First-principles data

HSE06 on r2SCAN+rVV10 geometries gives a Janus monolayer of SnS-type SnSiS₂ with the SiS half above and the SnS half below (uniform switching path, fixed lattice constants) (remark: not checked against measurements; not at this method's own saddle) a switching barrier of 840.54 meV per 4-atom cell.
RPBE gives Zr at the Σ19 (331)[1-10] symmetric tilt grain boundary in fcc Cu (one solute atom per 1.11 nm²) (remark: only its sign in r2SCAN was checked against measurements) a Rice-Wang change in the work of separation per solute atom (negative if embrittling) (solute left where the cleavage finds it) of 0.82 eV.
DD-PBE0 on HSE06 geometries gives zirconium at the hafnium position neighboring tantalum at the hafnium position (Zr_Hf–Ta_Hf) in orthorhombic hafnium(IV) oxide (#29) (charge 0, spin 1/2, about C1 symmetry, nucleus: Zr with 7 O at 2.04 to 2.28 Å, part of the defect, 3.77 Å from the atom with the most spin) (remark: the electron may be partly the host's own) a net spin on the atom (in its Voronoi cell) of 0.020 electrons.
optB88-vdW//rev-vdW-DF2 gives Ni(iPr-amd)2 adsorbed on Ni/Si-terminated NiSi(111) precovered with 3.9 Cl per nm² (1.54 nm² cell, iPr-amd: N,N'-diisopropylacetamidinate) (remark: the same calculation in rev-vdW-DF2 missed its lab check on clean surfaces; the surface itself rearranges; the layer rearranges into a higher form than its reference, and a lower one may exist; an adsorbed state may be short-lived; the search may have missed a lower arrangement of the layer) an adsorption energy (negative if bound) of -2.63 eV.
In experiments on NaCl (Fm-3m), a = 5.64 Å (cubic). RPBE gives cubic common salt (#225) a lattice constant a of 5.849 Å.
PBEsol on HSE06 geometries predicts that niobium at the zirconium position (Nb_Zr) in monoclinic zirconium(IV) oxide (#14) (charge -1, spin 1, about C1 symmetry, nucleus: Nb with 7 O at 2.11 to 2.28 Å, part of the defect and with the most spin) (remark: transition-metal guests' couplings missed their lab check; much of the isotropic part may be the PAW potential's error; the PAW potential put a test molecule's isotropic part far off; the orbital term is left out, and may be large) has an isotropic ⁹³Nb hyperfine coupling a of -126 MHz.
rev-vdW-DF2//r2SCAN+rVV10 gives the reaction NH3(g) → N(surface) + 3/2 H2(g) on initially bare Si-Co-Si-trilayer-terminated CoSi₂(111) after adsorption of 3.6 N per nm² (in-plane supercell area: 1.10 nm2) (remark: not checked against measurements; a rebuilt layer, which a real surface needn't reach; this coverage is unstable against its neighbours, or a lower structure was missed) a mean reaction energy (from zero up to this coverage) of 0.54 eV.
PBEsol ΔSCF on HSE06 geometries predicts that an O atom (bonded to 2 Si at 1.63 to 1.64 Å with an angle of 142°; 3.8 Å from the defect's centre; 2.0 Å into the amorphous SiO2 from the SiO2/HfO2 interface nearest the channel's lower face) at a Si dangling bond (backed by two Si and one O) with added OH (charge 0; 0.7 Å into the amorphous SiO2 from the Si/SiO2 interface at the channel's lower face) in a stack of HfO₂/SiO₂ (La-doped) on Si(001) (remark: atoms' shifts narrowly missed their lab check; one small model of the interface) has a core-level O 1s binding-energy shift (relative to the mean line inside the amorphous SiO2 on the channel's upper face without the defect) of 0.02 eV, an initial-state part of the O 1s shift (relative to the mean line inside the amorphous SiO2 on the channel's upper face without the defect) of 0.04 eV and a final-state (screening) part of the O 1s shift (relative to the mean line inside the amorphous SiO2 on the channel's upper face without the defect) of -0.02 eV.